First-principles data

* cubic AlAs, carriers: holes: a model fitted to full electron-phonon transport (PBEsol, on bands fitted to HSE06's, with spin-orbit coupling) peak directionally averaged thermoelectric power factor for holes, predicted by a model fit to full matrix elements 17 μW/(cm K²)
* cubic perovskite SrLiH3, carriers: holes: a model fitted to full electron-phonon transport (PBEsol, on bands fitted to HSE06's) peak directionally averaged thermoelectric power factor for holes, predicted by a model fit to full matrix elements 32 μW/(cm K²)
* rhombohedral BiNaSe2 (#166), carriers: holes: a model fitted to full electron-phonon transport (PBEsol, on bands fitted to HSE06's, with spin-orbit coupling) peak directionally averaged thermoelectric power factor for holes, predicted by a model fit to full matrix elements 15 μW/(cm K²)
* orthorhombic AuCsS (#63), carriers: holes: a model fitted to full electron-phonon transport (PBEsol, on bands fitted to HSE06's, with spin-orbit coupling) peak directionally averaged thermoelectric power factor for holes, predicted by a model fit to full matrix elements 2.9 μW/(cm K²)